First-principles data

Sc2GeI2 (space group R-3m) by r²SCAN+rVV10 => nearest neighbours (Sc–Ge) 2.73 Å, nearest neighbours (Sc–I) 2.99 Å
rock-salt YSe (space group Fm-3m) by r2SCAN meta-GGA => nearest neighbours (Y–Se) 2.88 Å
copper germanium telluride (space group Imm2) by r²SCAN+rVV10 => nearest neighbours (Cu–Te) 2.54 Å, nearest neighbours (Ge–Te) 2.60 Å
Hg3Bi4Sb2 (space group P-1) by r²SCAN+rVV10 => nearest neighbours (Sb–Sb) 2.91 Å, nearest neighbours (Bi–Sb) 2.97 Å, nearest neighbours (Hg–Bi) 3.02 Å, nearest neighbours (Hg–Sb) 3.11 Å
tetragonal barium titanate (space group P4mm) by r2SCAN meta-GGA => nearest neighbours (Ti–O) 1.82 Å, nearest neighbours (Ba–O) 2.79 Å
Li2PaBr6 (space group P-31m) by r²SCAN+rVV10 => nearest neighbours (Li–Br) 2.75 Å, nearest neighbours (Pa–Br) 2.80 Å
tetraarsenic triselenide (space group R-3m) by r²SCAN+rVV10 => nearest neighbours (As–As) 2.53 Å, nearest neighbours (As–Se) 2.61 Å
KNbPdTe3 (space group P2_1/m) by r²SCAN+rVV10 => nearest neighbours (Pd–Te) 2.66 Å, nearest neighbours (Nb–Te) 2.70 Å, nearest neighbours (K–Te) 3.45 Å
Ba5In2Bi5 (space group C2/m) by r²SCAN+rVV10 => nearest neighbours (In–Bi) 2.94 Å, nearest neighbours (Bi–Bi) 3.27 Å, nearest neighbours (Ba–In) 3.43 Å, nearest neighbours (Ba–Bi) 3.62 Å
C22H24O16Sm2 (space group P-1) by r²SCAN+rVV10 => nearest neighbours (H–O) 0.98 Å, nearest neighbours (H–C) 1.08 Å, nearest neighbours (C–O) 1.25 Å, nearest neighbours (C–C) 1.39 Å, nearest neighbours (Sm–O) 2.30 Å
Ca2SeCl2 (space group R-3m) by r²SCAN+rVV10 => nearest neighbours (Ca–Cl) 2.75 Å, nearest neighbours (Ca–Se) 2.95 Å
TlP2 (space group P2_1/c) by r²SCAN+rVV10 => nearest neighbours (P–P) 2.18 Å, nearest neighbours (Tl–P) 2.90 Å
La4C2Br5 (space group Immm) by r²SCAN+rVV10 => nearest neighbours (C–C) 1.42 Å, nearest neighbours (La–C) 2.31 Å, nearest neighbours (La–Br) 3.07 Å
EuYbH2I2 (space group P4mm) by r²SCAN+rVV10 => nearest neighbours (Yb–H) 2.34 Å, nearest neighbours (Eu–H) 2.41 Å, nearest neighbours (Yb–I) 3.24 Å, nearest neighbours (Eu–I) 3.28 Å
Ba3ThSe5S2 (space group Imm2) by r²SCAN+rVV10 => nearest neighbours (S–S) 2.10 Å, nearest neighbours (Se–Se) 2.37 Å, nearest neighbours (Th–S) 2.89 Å, nearest neighbours (Th–Se) 2.94 Å, nearest neighbours (Ba–Se) 3.22 Å, nearest neighbours (Ba–S) 3.25 Å
YFeF6 (space group C2/m) by r²SCAN+U+rVV10 => nearest neighbours (Fe–F) 1.91 Å, nearest neighbours (Y–F) 2.15 Å